Simulation summary

Formula; Symmetry; System; Theory; Remark; Result
CH2CCHC on the Al-terminated (001) surface of θ-phase CuAl2; -; -; rev-vdW-DF2; the surface itself rearranges; "shortest bond from adsorbate C to surface Al 1.98 Å; shortest bond from adsorbate C to surface Cu 2.04 Å; longest C-C bond length within the adsorbate 1.49 Å; C-H bond length within the adsorbate 1.10 Å"
hydroxylated monoclinic ZrO2(-111), with 4.5 bridging OH per nm²; -; "C atom (in C4H10O3P; bonded to 3 H and C) of reacted BuPO3H2 (split into C4H10O3P (on Zr) and H (on O)), coverage 0.75 per nm²"; PBEsol ΔSCF on r2SCAN+rVV10 geometries; "its lab check passed, but had no case like this; other products may be lower"; core-level C 1s binding energy (from the vacuum level of the adsorbate-free surface, calibrated to one measured line) 289.69 eV
gaseous Ta(NH2)2; -; name: diamidotantalum; CCSD(T)//ωB97X-D3(BJ); not checked against measurements; "vertical ionization energy 6.65 eV; adiabatic electron affinity 0.33 eV; anion vertical detachment energy 0.43 eV"
Ge-substituted Hf0.25Zr0.75O2 with the tetragonal P42/nmc structure and an Ge cation fraction of 3.12%; -; σ = 0, single SQS configuration, Zr24Hf7GeO64; LDA; the same calculation in r2SCAN+rVV10 missed its lab check; "mean static permittivity (at fixed strain) 36.5; lowest principal static permittivity (at fixed strain) 21.5; middle principal static permittivity (at fixed strain) 43.7; highest principal static permittivity (at fixed strain) 44.4"
H_i in amorphous InGaZnO4 with a low mass density of 5.24 g/cm³; -; sample #4, 168 atoms; HSE06 (relaxed in HSE06) + transition-state theory with r2SCAN prefactors; "a learned potential made the glass; the activation energy is too high, to judge by measurements"; "log10 of the defect's diffusivity in cm²/s (charge +1, at 100 °C) -19.1; log10 of the defect's diffusivity in cm²/s (charge +1, at 200 °C) -15.6; log10 of the defect's diffusivity in cm²/s (charge +1, at 300 °C) -13.3; log10 of the defect's diffusivity in cm²/s (charge +1, at 400 °C) -11.7"
W(CO)6 on unpassivated, bare Ta(110); -; molecularly adsorbed at 0.81 per nm²; rev-vdW-DF2; at best metastable, as a reacted form is lower in r2SCAN+rVV10; shortest bond from adsorbate W to surface Ta 2.81 Å
amorphous SiBCN with 8% H (modelled as Si28B24N54C8H10); -; one CO2 molecule; transition-state theory on r2SCAN+rVV10; "not checked against measurements; the glass is a bond-switching model; may hold only below about 10^3 Pa; for the intact gas, which may also react with the glass; may be too low, as a cell with no path isn't counted; uncertain by an order of magnitude or more; a real film may be far more permeable; in some cells the gas reacts beyond the saddle"; log10 of the permeability in mol/(m s Pa) (dilute gas, 25 °C, median over 3 cells) -28.8
splitting of Sc(C2H4)I2* into ScI2* + C2H4* on the mixed aluminum/scandium-terminated Al3Sc(111) surface; -; -; RPBE//rev-vdW-DF2; -; activation barrier from the adsorbed reactant 0.27 eV
BF3 adsorbate on the (101) surface of α-cristobalite SiO2 bearing 2.4 Me3SiO– and 2.4 OH groups per nm²; -; molecularly adsorbed at 0.61 per nm²; r2SCAN+rVV10; "distant slab atoms move, so it may depend on the cell's size; one of several forms of this termination"; "deformation energy of the surface 0.29 eV; deformation energy of the adsorbate 0.83 eV; interaction energy of the deformed adsorbate and surface -1.76 eV; nonlocal dispersion term of the adsorption energy -0.24 eV; zero-point energy change on adsorption 0.02 eV; highest harmonic wavenumber of the adsorbate 1275 cm-1"
N vacancy near the interface, SiO2 on Si3N4; -; 3.1 Å from interface 1 on the amorphous Si3N4 side, bonded to 3 Si atoms, EF at the valence-band top of amorphous Si3N4, relative to molecular N2; HSE; "one site in one model; not checked against measurements"; "formation energy (charge +3) 1.23 eV; formation energy (charge +2) 1.79 eV; formation energy (charge +1) 2.01 eV; formation energy (charge 0) 3.90 eV; formation energy (charge -1) 6.53 eV"
wurtzite CdS; -; H interstitial defect (H_i); DD-RSH-CAM; this method missed its lab check; "highest stable charge 1 e; lowest stable charge -1 e"
amorphous 4:2:3 indium-gallium-zinc oxide; -; "O atom (bonded to 3 In; to 3 In and 1 Zn without the defect; 2.50 Å from the defect) at an O vacancy holding two H (charge +2; as one H on metal and a hydroxyl; the missing O was bonded to 1 In, 1 Ga and 2 Zn; nearest metals Ga at 1.8 Å, Zn at 2.1 Å, In at 2.5 Å, Zn at 2.9 Å and Zn at 3.5 Å)"; r²SCAN; "such values missed their lab check; a learned potential made the glass"; "quadrupole coupling C_Q of ¹⁷O 4.34 MHz; field-gradient asymmetry η 0.49"
otherwise uncovered silicon (001) surface with 2×1 periodicity; -; "reaction GeH2* → Ge* + H2(g) (elimination from an adsorbed fragment; the group's H leaves with one of its own H atoms) bridging the two atoms of one dimer (Si and Si), 2.36 nm² supercell"; HSE06-D3(BJ)//r2SCAN+rVV10; not checked against measurements; reaction energy (to the separated products) 0.98 eV
RuAl; Pm-3m, No. 221; Ni at the Al position (Ni_Al); optB86b-vdW on r2SCAN geometries; not checked against measurements; solution energy (against bulk Ni and bulk Al) 1.81 eV
the aqueous cleavage of the Si-Si bond of Si(SiH3)(SnH3)(OH)-SiH3 (a cluster model of SiGeSn) by F⁻; -; 3 further explicit waters, etchant at 1 mol/L, associative path; r2SCAN-D4/SMD//B3LYP-D4; this method missed its lab check; "Gibbs energy barrier at 25 °C (largest rise from the reactants or any minimum reached first) 74.5 kJ/mol; log10 of the Eyring rate per bond in s⁻¹ (25 °C, 1 mol/L of etchant) -0.3"
bare molybdenum(110); -; "reaction HfCl4 → HfCl3* + Cl* at a full inhibitor layer of acetylacetone (enol) (bound by Hacac → C5H7O2* + ½ H2; 3.3 per nm²), less one molecule per cell,, surface cell area 1.54 nm²"; r2SCAN+rVV10; not checked against measurements; "transition-state energy (relative to the separated reactants) -1.46 eV; activation barrier (from the adsorbed state) 0.08 eV; shift of the transition-state energy by the inhibitor (inhibited less uninhibited surface, each at its best site) 1.72 eV; reaction energy (from the separated reactants to the adsorbed products) -1.74 eV"
NiAl (CsCl structure) Σ3 (112)[1-10] STGB containing Ta substituted for Al; -; segregant areal density 4.98 nm^-2; r2SCAN + Landauer transport; "this method missed its lab check on pure metals' clean boundaries; may not be converged"; "specific resistance added to the clean boundary's 0.795 fΩ m²; specific resistance 1.09 fΩ m²; mean electron reflection probability 53.2 %; Landauer conductance per area 0.4897 ×10¹⁵ S/m²"
amorphous 4:1:1 indium-gallium-zinc oxide; -; O atom (bonded to 3 In at 2.06 to 2.09 Å) (the higher in coupling of 2 such), defect-free quenched configuration #1; LAK on r2SCAN geometries; "such values missed their lab check; a learned potential made the glass"; quadrupole coupling C_Q of ¹⁷O 5.00 MHz
gas-phase dissociation HfCp2(OMe)2 → HfCp(OMe)2 + Cp; -; -; ωB97M-V//ωB97X-D3(BJ); not checked against measurements; bond dissociation energy at 0 K 3.73 eV
gaseous IrHCl2; -; name: dichlorohydridoiridium; binary-encounter-Bethe (BEB) theory on Hartree-Fock orbitals with an ωB97M-V threshold; "not checked against measurements; Hartree-Fock's electronic state may differ from DFT's"; "peak total electron-impact ionization cross section 11.3 Å²; electron energy at the peak of the ionization cross section 74 eV"
Ga2O3 in the amorphous phase; -; "O atom (bonded to 3 Ga; 3.56 Å from the defect) at interstitial H (charge +1; as a hydroxyl; nearest metals Ga at 2.4 Å, Ga at 2.4 Å, Ga at 2.7 Å, Ga at 2.7 Å and Ga at 2.7 Å)"; r²SCAN; "such values missed their lab check; a learned potential made the glass"; "quadrupole coupling C_Q of ¹⁷O 6.39 MHz; field-gradient asymmetry η 0.81"
tetragonal (P42/nmc) Hf0.75Zr0.25O2 with Sr on 3.12% of the cation sites and compensating vacancies on 1.56% of the O sites; -; stress-free, one quasi-random Hf23Zr8SrO63 cell; GGA-PBEsol; "not checked against measurements; the tetragonal cell is distorted, and is tetragonal only on average"; mean optical permittivity 5.21
a-HfO2 (6.7 OH/nm²); -; "reaction C3H9OSi* + H2O → C3H10OSi + OH* at a full inhibitor layer of (dimethylamino)trimethylsilane (bound by SiMe3(NMe2) + H* → SiC3H9* + C2H7N; 2.5 per nm²), 1.19 nm² supercell, gas pressure 10 Pa"; transition-state theory on optB88-vdW//r2SCAN+rVV10; "r2SCAN+rVV10 missed its lab check on layers' densities and losses; one patch of a glass that a learned potential made"; "Arrhenius activation energy of the reaction from the adsorbed state (250 °C) 0.96 eV; log10 of the rate constant of the reaction from the adsorbed state in s⁻¹ (250 °C) 3.2; log10 of the reverse rate constant in s⁻¹ (250 °C) 9.4; Arrhenius activation energy of desorption of the gaseous product (250 °C) 0.64 eV; log10 of the rate constant of desorption of the gaseous product in s⁻¹ (250 °C) 11.0; log10 of the reaction probability per collision (250 °C) -5.2"
isolated P adatom on graphene; -; -; r2SCAN+rVV10; functionals disagree on its spin; "distance to the nearest C atom (at the easiest hop's saddle) 3.47 Å; height above the clean surface's outermost atom (at the easiest hop's saddle) 3.45 Å; Bader charge (at the easiest hop's saddle) 0.01 e; magnitude of its Hirshfeld spin moment (at the easiest hop's saddle) 2.90 μB"